Calculated properties

## monoclinic FeAsSe (space group P2/m)
DFT (r2SCAN) results
dNN(Fe–Se): 2.33 Å
dNN(Fe–As): 2.38 Å

## tetragonal YRh2Si2 (space group I4/mmm)
DFT (r2SCAN) results
E_form: -1.19 eV atom⁻¹

## S2O6I2F2 (space group P212121)
r2SCAN+rVV10 results
n(F 2p) per atom summed over filled states: 5.4
fluorine 2p band centre (filled states only, valence band top at zero): -5.76 eV

## SrCa4Sn15 (space group P4/mmm)
DFT (r2SCAN) results
spectral reflectance R(λ) at 450 nm: 81 %
spectral reflectance R(λ) at 550 nm: 85 %
spectral reflectance R(λ) at 633 nm: 84 %
spectral reflectance R(λ) at 650 nm: 83 %

## rhombohedral Li2ScNpO6 (space group R3)
r2SCAN shifted to the HSE06 gap+SOC results
long-wavelength index of refraction: 2.18
optical dielectric constant: 4.73
refractive index at 589 nm: 2.29
double refraction at long wavelengths: 0.003
optical anisotropy Δn (589 nm): 0.008
direct absorption onset at α = 1 μm⁻¹: 2.71 eV

## tetragonal TaCu5Au4 (space group P4/mmm)
DFT (r2SCAN) results
⟨q_Bader⟩(Ta): 1.07 e
⟨q_Bader⟩(Cu): 0.14 e
⟨q_Bader⟩(Au): -0.45 e

## orthorhombic Ba4BiSbO8 (space group Cmmm)
DFT (r2SCAN) results
∂Eg/∂p: 7.9 meV/GPa
calculated band-gap deformation potential dE_g/d ln V: -0.80 eV
calculated direct band gap deformation potential ∂Eg,dir/∂ln V: -2.35 eV
inverse volume compressibility: 101 GPa

## monoclinic C18H20N6O10 (space group C2)
r2SCAN+rVV10 results
⟨q_Bader⟩(C): 0.33 e
⟨q_Bader⟩(H): 0.30 e
⟨q_Bader⟩(O): -0.94 e
⟨q_Bader⟩(N): -0.44 e

## hexagonal Y10FeCd3 (space group P63/mmc)
DFT (r2SCAN) results
⟨q_Bader⟩(Y): 0.93 e
⟨q_Bader⟩(Fe): -2.97 e
⟨q_Bader⟩(Cd): -1.93 e

## monoclinic Rb2Bi2USe6 (space group C2/m)
r2SCAN+rVV10 results
⟨q_Bader⟩(Rb): 0.81 e
⟨q_Bader⟩(Bi): 1.19 e
⟨q_Bader⟩(U): 1.99 e
⟨q_Bader⟩(Se): -1.00 e

## Sr2CaPt4Sn3 (space group P-4m2)
DFT (r2SCAN) results
spectral reflectance R(λ) at 450 nm: 36 %
spectral reflectance R(λ) at 550 nm: 55 %
spectral reflectance R(λ) at 633 nm: 52 %
spectral reflectance R(λ) at 650 nm: 50 %

## CuGaRhO4 (space group Imma)
r2SCAN+U results
n(Cu 3d) per atom summed over filled states: 9.3
copper 3d band centre (filled states only, valence band top at zero): -3.58 eV
n(Ga 4s) per atom summed over filled states: 0.5
gallium 4s band centre (filled states only, valence band top at zero): -6.47 eV
n(Ga 4p) per atom summed over filled states: 0.7
gallium 4p band centre (filled states only, valence band top at zero): -5.21 eV

## MnRh3In2 (space group Cmmm)
DFT (r2SCAN) results
resistivity–mean free path product along the worst axis: 25.8 ×10⁻¹⁶ Ω m²
spin polarization of the current: 16 %

## orthorhombic Cs2RbMnO4 (space group Imm2)
r2SCAN+U results
effective mass of electrons: 6.90 m_0

## monoclinic Rb3La2PaS6 (space group C2/m)
r2SCAN+rVV10 results
dNN(Pa–S): 2.80 Å
dNN(La–S): 2.92 Å
dNN(Rb–S): 3.30 Å

## Ti12NbSn3 (space group Pmmm)
DFT (r2SCAN) results
Js: 0.22 T
spin polarisation P(EF): 20 %

## monoclinic MgMn3O(PO4)3 (space group P21/m)
r2SCAN+U shifted to the HSE06 gap results
real part of the refractive index at 589 nm with the electric field 12° off the a axis: 1.79
RI at 589 nm (24° from the c axis): 1.97
b-axis refractive index at 589 nm: 1.98

## PrOs4Sb12 (space group Im-3)
DFT (r2SCAN) results
density of states at the Fermi energy including spin-orbit interaction: 0.58 per eV per atom

## Dion–Jacobson layered perovskite RbSr2Ta3O10
DFT (r2SCAN) results
effective mass of electrons: 0.44 m_0

## tetragonal La3Mg4 (space group I4/mmm)
DFT (r2SCAN) results
density of states at the Fermi level: 0.94 per eV per atom

## rhombohedral LiTlRu2O8 (space group R-3)
hybrid DFT (HSE06) results
calculated direct band gap: 1.06 eV

## hexagonal Pd6GeSb2 (space group P-62m)
DFT (r2SCAN) results
bulk modulus: 141 GPa

## monoclinic TaPd2Pt8 (space group C2/m)
DFT (r2SCAN) results
second-order elastic constant C46: 4.1 GPa

## GaS (space group R-3m)
r2SCAN+rVV10 shifted to the HSE06 gap results
long-wavelength index of refraction: 2.48
optical dielectric constant: 6.14
refractive index at 589 nm: 2.62
double refraction at long wavelengths: 0.027
optical anisotropy Δn (589 nm): 0.017
direct absorption onset at α = 1 μm⁻¹: 2.78 eV
experimental value: GaS (P63/mmc): refractive index = 2.715 (at 633 nm); GaS (hexagonal, P63/mmc): electronic permittivity = 6.7 (in the basal plane)

## orthorhombic Pd2GeSb (space group Pmc21)
DFT (r2SCAN) results
Im ε_inter at ħω = 0.5 eV: 68
Im ε_inter at ħω = 0.75 eV: 40
Im ε_inter at ħω = 1 eV: 32
Im ε_inter at ħω = 1.25 eV: 24
Im ε_inter at ħω = 1.5 eV: 20
Im ε_inter at ħω = 2 eV: 17

## rhombohedral Rb3In3RuO8 (space group R-3m)
r2SCAN shifted to the HSE06 gap results
calculated onset energy in excess of the band gap Eg: 0.08 eV
direct absorption onset at α = 10 μm⁻¹: 4.17 eV
direct contribution to the absorption coefficient at 589 nm: 0.82 per μm
ideal PCE at 0.5 μm absorber thickness (direct transitions only): 7.4 %

## trigonal CoTiTeO6 (space group P-31c)
r2SCAN+U results
⟨q_Bader⟩(Co): 1.51 e
⟨q_Bader⟩(Ti): 2.39 e
⟨q_Bader⟩(Te): 3.43 e
⟨q_Bader⟩(O): -1.22 e

## rhombohedral Cs2U3PuO12 (space group R-3m)
DFT (r2SCAN) results
Js: 0.13 T

## LaYRu (space group P-62m)
DFT (r2SCAN) results
Im ε_inter at ħω = 0.5 eV: 76
Im ε_inter at ħω = 0.75 eV: 48
Im ε_inter at ħω = 1 eV: 32
Im ε_inter at ħω = 1.25 eV: 34
Im ε_inter at ħω = 1.5 eV: 35
Im ε_inter at ħω = 2 eV: 27

## Na2LiCuO2 (space group P42/mnm)
DFT (r2SCAN) results
cell volume per atom: 13.5 A^3/atom

## monoclinic Ba2PdPt (space group P21/m)
DFT (r2SCAN) results
remark: metallic, and in good metals electrons carry most of the heat
Pugh's ratio B/G: 2.41
speed of sound (longitudinal): 2.77 km/s
transverse sound velocity: 1.43 km/s
Debye sound velocity vD: 1.60 km/s
Debye characteristic temperature: 153 K
minimum phonon thermal conductivity: 0.32 W m⁻¹ K⁻¹

## BiZn2IrO8 (space group Cmmm)
DFT (r2SCAN) results
cell volume per atom: 11.5 A^3/atom